r²SCAN gives SrCaPb [Pnma] a conduction-band effective mass along b of 0.11 m_0, an electron effective mass me* along the c direction of 0.64 m_0 and a me* along a of 0.84 m_0. r²SCAN+rVV10 predicts that NaAgPuBr6 [P-31c] has an in-plane electron effective mass m*ab of 23 m_0 and an electron effective mass me* along the c direction of 4.3 m_0. r²SCAN+rVV10 predicts that C20H34N4O8 [P-1] has a me* along a of 2.9 m_0 and an effective electron mass at 10° to the b* axis of 22 m_0. r²SCAN+U+rVV10 predicts that CoSbO2Br [P21/m] has an out-of-plane (⊥ ab) electron effective mass m* of 5.2 m_0, a conduction-band effective mass along b of 6.7 m_0 and a me* along a of 14 m_0. r²SCAN predicts that MgV2O6 [Amm2] has a conduction-band effective mass along b of 1.7 m_0, a me* along a of 1.7 m_0 and an electron effective mass me* along the c direction of 19 m_0. r²SCAN predicts that AgMnAsS3 [P4322] has an in-plane electron effective mass m*ab of 0.38 m_0 and an electron effective mass me* along the c direction of 13 m_0. r²SCAN predicts that Sr4RuNbO8 [Cmmm] has a me* along a of 4.2 m_0 and an electron effective mass me* along the c direction of 4.4 m_0. r²SCAN+rVV10 predicts that CsBaScBr6 [P-31c] has an in-plane electron effective mass m*ab of 44 m_0 and an electron effective mass me* along the c direction of 21 m_0. r²SCAN+rVV10 gives TlHg6Se4Br5 [I4/m] an in-plane electron effective mass m*ab of 0.49 m_0 and an electron effective mass me* along the c direction of 0.27 m_0. r²SCAN predicts that La2NiGaSe5 [Cmc21] has a me* along a of 0.34 m_0, an electron effective mass me* along the c direction of 0.97 m_0 and a conduction-band effective mass along b of 12 m_0. r²SCAN predicts that KIrBeH6 [P312] has an in-plane electron effective mass m*ab of 0.72 m_0 and an electron effective mass me* along the c direction of 1.4 m_0. r²SCAN+rVV10 predicts that LiHF [Fmmm] has a me* along a of 0.55 m_0 and a conduction-band effective mass along b of 0.69 m_0. r²SCAN+rVV10 predicts that Mo2Te3Se [P3m1] has an in-plane electron effective mass m*ab of 0.58 m_0 and an electron effective mass me* along the c direction of 11 m_0. r²SCAN predicts that GaTiTaO6 [P42nm] has an in-plane electron effective mass m*ab of 2.1 m_0 and an electron effective mass me* along the c direction of 0.64 m_0. r²SCAN+U predicts that K2TlNiF6 [R-3] has an in-plane electron effective mass m*ab of 1.0 m_0 and an electron effective mass me* along the c direction of 3.3 m_0. r²SCAN+U+rVV10 predicts that (H3O)Fe(AsF6)2F [Pnma] has an electron effective mass me* along the c direction of 0.82 m_0, a me* along a of 0.83 m_0 and a conduction-band effective mass along b of 0.87 m_0. r²SCAN+rVV10 gives SrIn2P2 [R-3m] an in-plane electron effective mass m*ab of 0.13 m_0 and an electron effective mass me* along the c direction of 0.091 m_0. r²SCAN+rVV10 predicts that SiCl2 [C2/c] has a me* along a of 2.1 m_0, a conduction-band effective mass along b of 2.7 m_0 and an out-of-plane (⊥ ab) electron effective mass m* of 3.5 m_0. r²SCAN+rVV10 gives Ba6AsSe3S2 [C2/m] a me* at 7° from c of 17 m_0, an electron mass in a direction 7° away from the perpendicular to the b–c plane of 32 m_0 and a conduction-band effective mass along b of 33 m_0. r²SCAN predicts that Rb2KReO4 [I-4] has an in-plane electron effective mass m*ab of 2.2 m_0 and an electron effective mass me* along the c direction of 10 m_0. r²SCAN+rVV10 predicts that PbSe3 [P21/m] has a conduction-band effective mass along b of 0.20 m_0, an electron effective mass at 8° from c* of 0.21 m_0 and an electron effective mass me* at 8° from a of 0.99 m_0. r²SCAN+rVV10 gives Ir(SH)S [P21/m] a me* at 6° from c of 0.30 m_0, a conduction-band effective mass along b of 0.67 m_0 and an electron mass in a direction 6° away from the perpendicular to the b–c plane of 1.1 m_0. r²SCAN+rVV10 predicts that Ba3GaAs3 [Pnma] has a conduction-band effective mass along b of 0.42 m_0, a me* along a of 0.71 m_0 and an electron effective mass me* along the c direction of 3.7 m_0. r²SCAN+rVV10 gives CsSeS [P-1] an electron effective mass me* at 7° from a of 0.46 m_0, an effective electron mass at 15° to the b* axis of 2.7 m_0 and an out-of-plane (⊥ ab) electron effective mass m* of 33 m_0. r²SCAN+rVV10 gives CsAuSe2 [Cmcm] an electron effective mass me* along the c direction of 0.29 m_0, a conduction-band effective mass along b of 1.4 m_0 and a me* along a of 2.4 m_0. r²SCAN predicts that Li2CdIrF8 [Cmmm] has a conduction-band effective mass along b of 29 m_0. r²SCAN+rVV10 predicts that C3H4BrCdN3S [P21/c] has an electron mass in a direction 5° away from the perpendicular to the b–c plane of 0.63 m_0, a conduction-band effective mass along b of 3.0 m_0 and a me* at 5° from c of 4.2 m_0. r²SCAN+rVV10 gives CsTbZnTeSe2 [Cmcm] a me* along a of 0.26 m_0, an electron effective mass me* along the c direction of 1.2 m_0 and a conduction-band effective mass along b of 1.8 m_0. r²SCAN gives Pb2TiO(AsO4)2 [P21/c] a me* at 2° from c of 1.3 m_0, a conduction-band effective mass along b of 8.8 m_0 and an electron mass in a direction 2° away from the perpendicular to the b–c plane of 12 m_0. r²SCAN+U+rVV10 predicts that RbMoBr3Cl3 [Cm] has a conduction-band effective mass along the bc-plane normal of 1.6 m_0, a conduction-band effective mass along b of 1.8 m_0 and an electron effective mass me* along the c direction of 2.0 m_0. r²SCAN+U predicts that MgSc2V2O8 [C2] has a me* at 2° from c of 2.5 m_0 and an electron mass in a direction 2° away from the perpendicular to the b–c plane of 42 m_0. r²SCAN predicts that Sc3VO7 [C2221] has an electron effective mass me* along the c direction of 1.1 m_0, a conduction-band effective mass along b of 3.8 m_0 and a me* along a of 4.8 m_0.